Relaxed structures from a DFT study of cleavage through a sheet of Ta on Ru sites in the (0001) plane of Ru (P63/mmc); 3.95 Ta per nm² or 1 per 4 primitive cells of the plane, neutral cell, cut between atomic planes 2.13 Å apart

They can include metastable forms, forms that only their symmetry keeps from distorting, and reference structures, such as a clean host or a free molecule. Many lattices were held, and may come from another functional. Learned potentials proposed many of the starting structures, and made any amorphous part.

A slab (31 Ru and 1 Ta atoms), relaxed in r2SCAN with the first 8 atoms held:
32
Lattice="5.4084 0 0 2.7042 4.6838 0 0 0 27.4" pbc="T T F"
Ru 1.353 0.781 12.641
Ru 4.057 0.781 12.641
Ru 2.705 3.122 12.641
Ru 5.409 3.122 12.641
Ru 2.705 1.561 14.771
Ru 5.409 1.561 14.771
Ru 4.057 3.903 14.771
Ru 6.761 3.903 14.771
Ru 2.704 1.562 6.336
Ru 5.41 1.562 6.336
Ru 4.057 3.903 6.342
Ru 6.761 3.902 6.336
Ru 1.353 0.779 8.374
Ru 4.057 0.781 8.382
Ru 2.706 3.123 8.374
Ru 5.408 3.123 8.374
Ru 2.705 1.561 10.516
Ru 5.41 1.561 10.516
Ru 4.057 3.903 10.519
Ru 6.761 3.902 10.516
Ru 1.353 0.758 16.879
Ru 4.057 0.781 16.9
Ru 2.724 3.133 16.879
Ru 5.39 3.133 16.879
Ru 2.715 1.555 19.018
Ru 5.399 1.555 19.018
Ru 6.761 3.915 19.018
Ru 4.057 3.903 19.082
Ru 1.353 0.772 21.118
Ru 2.713 3.127 21.118
Ru 5.402 3.127 21.118
Ta 4.057 0.781 21.179

A periodic cell of the crystal with a sheet of the guest (Ru31Ta), relaxed in r2SCAN:
{"group": "P-6m2", "cell": {"a": 5.408, "c": 17.089}, "sites": [["Ru", "1d", "1/3", "2/3", 0.5], ["Ru", "2g", 0, 0, 0.1249], ["Ru", "2g", 0, 0, 0.3757], ["Ru", "2h", "1/3", "2/3", 0.2503], ["Ru", "3j", 0.3303, 0.1652, 0], ["Ru", "3k", 0.3325, 0.1662, 0.5], ["Ru", "6n", 0.0003, 0.5001, 0.3758], ["Ru", "6n", 0.3292, 0.1646, 0.2521], ["Ru", "6n", 0.5021, 0.0043, 0.1284], ["Ta", "1c", "1/3", "2/3", 0]]}
